Computed values

zinc oxide, pair made of interstitial zinc and nitrogen substituting for oxygen, charge +2, spin 1/2, about C1 symmetry, nucleus: Zn with 3 O at 1.85 to 2.20 Å, 1 N at 1.97 Å and 2 Zn at 2.48 to 2.67 Å, 1.97 Å from the atom with the most spin by HSE06 (remark: the isotropic part lacks core polarization) -> ⁶⁷Zn A-tensor principal value closest to zero -19.7 MHz, intermediate-magnitude principal value of the ⁶⁷Zn hyperfine tensor -21.5 MHz, ⁶⁷Zn principal hyperfine coupling constant (largest in magnitude) -26.0 MHz
Mn + Mo system (two neutral atoms in free space), lowest electronic state found, head-on collision, vs. center-of-mass energy by scalar-relativistic MP2 (remark: not checked against measurements; far from CCSD(T), as second order isn't enough) -> closest-approach distance at 3 eV 1.340 Å, closest-approach distance at 10 eV 1.287 Å, closest-approach distance at 30 eV 1.176 Å
gas-phase dissociative electron attachment e⁻ + TiCpF2 → TiF2 + Cp⁻ by r2SCAN-D4//ωB97X-D3(BJ) (remark: not checked against measurements) -> thermochemical onset at 0 K 2.42 eV
Gd-doped wurtzite AlN with Gd on 16.7% of cation sites, (0001) film biaxially strained by +3%, one Al40Gd8N48 SQS, P reversal in 48 f.u., lowest path found, path unconstrained by LDA (remark: not checked against measurements) -> ferroelectric switching energy barrier 54.7 meV per formula unit
gas-phase dissociative electron attachment e⁻ + SiCl(NMe2)3 → Si(NMe2)3 + Cl⁻ by PBE0-D3(BJ)//ωB97X-D3(BJ) (remark: not checked against measurements) -> thermochemical onset at 0 K 1.47 eV
polar orthorhombic (Pca21) ZrO2 with Ce on 12.5% of the cation sites, stress-free, one quasi-random Zr28Ce4O64 cell, single domain, axis 1 the long one and 3 along the polarization as counted from fluorite by LDA (remark: not checked against measurements) -> second-order elastic constant C11 374 GPa, second-order elastic constant C22 387 GPa, second-order elastic constant C33 375 GPa, second-order elastic constant C23 143 GPa, second-order elastic constant C13 138 GPa, second-order elastic constant C12 161 GPa
antipolar orthorhombic (Pbca) ZrO2 with Gd on 6.25% of the cation sites and Ta on 6.25% of the cation sites, stress-free, one quasi-random Zr28Gd2Ta2O64 cell by r2SCAN+rVV10 (remark: not checked against measurements) -> pseudocubic lattice parameter, shortest axis 5.047 Å, intermediate edge length of the pseudocubic cell 5.096 Å, max(a_pc, b_pc, c_pc) 5.266 Å
Ru2Al3 (space group I4/mmm), N bound to the Al vacancy, lowest in energy of the symmetry-distinct Al sites, N coordination: 1 Al + 4 Ru, incl. vacancy formation relative to elemental Al, NH3 reacting to give trapped N and free H2 by r2SCAN+rVV10 on rescaled r2SCAN geometries (remark: not checked against measurements) -> solution energy without ZPE correction 3.89 eV, ZPE-corrected solution energy (ZPE from r2SCAN) 3.46 eV
NH2/H-terminated AlN(10-10) (one NH2 on each surface Al, one H on each surface N), band of the Hf-Cl stretch of Cl bonded to Hf (one mode per cell) at the reacting site after the step N-H* + HfCl4 → N-HfCl3* + HCl, slab model with a cell area of 0.9 nm² by HSE06-D3(BJ) (remark: not checked against measurements; the product may have lower forms; less sure, as it couples to atoms that were held) -> out-of-plane IR intensity per cell 30 km/mol
silicon, pair made of a substitutional indium atom and a substitutional aluminum atom, charge -1, spin 1/2, about C3v symmetry, nucleus: Si with 4 Si at 2.35 to 2.36 Å, 7.92 Å from the atom with the most spin, mean of 3 alike by r2SCAN on HSE06 geometries -> atomic spin population (Voronoi partitioning) 0.014 electrons
Sc-doped wurtzite GaN with Sc on 20.8% of cation sites, fully relaxed Ga38Sc10N48 supercell, one special quasi-random structure by PBEsol -> lattice parameter a 3.252 Å, c 5.204 Å
the reaction WCl6(g) + 5/3 Si3H8(g) → WSi2(s) + 3 SiCl2(g) + 20/3 H2(g) by r2SCAN+rVV10//rev-vdW-DF2 (remark: this method missed its lab check, putting depositions too far uphill) -> E_elec(products) − E_elec(reactants) -0.26 eV, reaction free energy ΔG(T = 200 °C, p_i = 1 bar for each gas) -4.69 eV, reaction free energy ΔG(T = 300 °C, p_i = 1 bar for each gas) -5.52 eV, reaction free energy ΔG(T = 400 °C, p_i = 1 bar for each gas) -6.35 eV
gas-phase reaction Ni(tmeda)Cl2 + Si2H6 → NiH(tmeda)Cl + SiH3SiH2Cl, tmeda: tetramethylethylenediamine by ωB97X-D3(BJ) -> Si-Cl distance (new bond, second product) 2.06 Å, Mayer bond index for the Si-Cl bond formed in the second product 1.11, partial atomic charge (Hirshfeld) of the reaction-center Si in product 2 0.25 e
HfZrO4 (space group P21), W on Zr's site, an ordered alloy by DD-RSH-CAM -> 300 K emission peak width (FWHM) for capture of a VBM hole by the +1 charge state 0.70 eV
Sc2Pt3Si2 (space group Pbam), r²SCAN geometry, c < a < b setting by PBEsol -> resistivity–mean free path product for transport along a, constant-λ approximation 115 ×10⁻¹⁶ Ω m², ρ₀λ product along b (constant mean free path approximation) 46.0 ×10⁻¹⁶ Ω m², c-axis ρ₀λ figure of merit in the constant-mean-free-path approximation 35.0 ×10⁻¹⁶ Ω m², ρλ (constant λ, from direction-averaged σ) 50.8 ×10⁻¹⁶ Ω m²
TaBr5* on Al-terminated Al3Ta(110) by detailed balance with unit sticking on RPBE//rev-vdW-DF2 (remark: the same calculation in rev-vdW-DF2 missed its lab check on binding energies) -> log10(k_d/s⁻¹) for desorption at 200 °C 8.4, log10(k_d/s⁻¹) for desorption at 300 °C 9.9, log10(k_d/s⁻¹) for desorption at 400 °C 11.0
nickel monoaluminide (space group Pm-3m), interstitial nickel by RPBE (remark: the same calculation in r2SCAN missed its lab check on diffusion in compounds) -> activation energy for migration 0.20 eV, activation energy for diffusion (formation + migration), stoichiometric crystal at 300 °C 3.79 eV
Lu-substituted Al0.83Sc0.17N in the layered hexagonal phase, kept flat, with Lu at 16.7% cation-site occupancy, fully relaxed Al32Sc8Lu8N48 supercell, one special quasi-random structure by r2SCAN+rVV10 -> effective coordination number (ECN) of N 4.3, mean bond distance of N to its bonded neighbours 2.021 Å
methylated amorphous SiO2 with 2.8 Si-CH3/nm² and 1.4 OH/nm² (model of SiOCH), tricarbonyl(trimethylenemethane)ruthenium adsorbed on a full inhibitor layer of butanoic acid (bound by nPrCOOH + OH* → C4H7O2* + H2O; 0.7 per nm²), at a gas pressure of 10 Pa, in a 1.45 nm² simulation cell by transition-state theory on rev-vdW-DF2//r2SCAN+rVV10 (remark: not checked against measurements; one patch of a glass that a learned potential made; the slab may have a lower form; with estimated vibrations) -> log10 θ_eq of the intact molecule at 250 °C, neglecting reactions -9.9
Si0.5Ge0.5(100)-(2×1), with one H on each dimer atom, etch step (*Ge)2(*GeH)SiH + Cl2(g) → (*Ge)2SiHCl + *GeHCl (Cl2 breaking the Si-Ge dimer bond), at a site where one Si atom starts bonded to H at 1.49, Ge at 2.38, Ge at 2.39, Ge at 2.44 Å, 1.22 nm² cell by RPBE//r2SCAN+rVV10 (remark: r2SCAN+rVV10 missed its lab check on barriers; a lower path may exist; one random arrangement of the alloy) -> forward activation barrier starting from the adsorbed reactant 0.34 eV, ΔE_TS (relative to the separated reactants) 0.44 eV, reverse activation energy 2.78 eV, overall barrier height, max(E_j − E_i) for state j after state i 0.44 eV
diffusion of the interstitial H along the Σ5 (310)[001] symmetric tilt grain boundary in CsCl-type RhAl by r2SCAN (remark: not checked against measurements) -> defect formation energy at the boundary minus that of the same defect in bulk RhAl -1.47 eV
a shorted capacitor of polar (Pca21) Hf0.5Zr0.5O2 (111) between Ru(0001) electrodes, 6 cation planes thick, ordered alloy, hcp Ru strained to fit the film, abrupt single-domain model, polarization counted from cubic fluorite, polarized from bottom to top, with one O vacancy just above cation plane 5 from the bottom (by its place in the cubic fluorite), on a site that is threefold in the bulk, one per 45 Å², neutral cell, planes counted from the interface that the polarization points away from by r2SCAN+rVV10 (remark: not checked against measurements) -> change in band position relative to the Fermi level in cation plane 1 on introducing the defect -0.09 eV, change in band position relative to the Fermi level in cation plane 2 on introducing the defect -0.25 eV, change in band position relative to the Fermi level in cation plane 3 on introducing the defect -0.42 eV, change in band position relative to the Fermi level in cation plane 4 on introducing the defect -0.57 eV, change in band position relative to the Fermi level in cation plane 5 on introducing the defect -0.65 eV, change in band position relative to the Fermi level in cation plane 6 on introducing the defect -0.13 eV
IGZO (space group P2/m), pair made of the fluorine interstitial and aluminum substituting for gallium, Ga and Zn ordered in rows, charge +2, spin 3/2, about C1 symmetry, nucleus: Ga with 5 O at 1.89 to 2.10 Å, 4.38 Å from the atom with the most spin by HSE06 -> e²qQ/h for ⁶⁹Ga 12.9 MHz, η_EFG 0.11, atomic spin population (Voronoi partitioning) -0.013 electrons, s-orbital spin population in the atom's PAW sphere -0.006 electrons, spin-up minus spin-down p occupation in the atom's PAW sphere -0.010 electrons
YSi (space group Cmcm), 0.2 at.% excess Y by RPBE + dilute-defect thermodynamics (remark: the same calculation in r2SCAN missed its lab check on diffusion in compounds) -> total effective barrier to diffusion via V_Y in the a direction at 300 °C, formation and migration included 5.61 eV, apparent a-axis diffusion activation energy at 300 °C, Y antisite–vacancy complex mechanism, formation plus migration 3.22 eV, total effective diffusion barrier (formation + migration) for Y_i along [100] at 300 °C 5.39 eV